Calculated properties

Q: What does PBEsol0 give for Zr2Hf2PtSe10 (P3m1, No. 156)?
A: The calculated min. direct gap is 2.134 eV.

Task: estimate the CAM-B3LYP result for KAuSe (P4/nmm, No. 129).
Answer: calculated min. direct gap 3.027 eV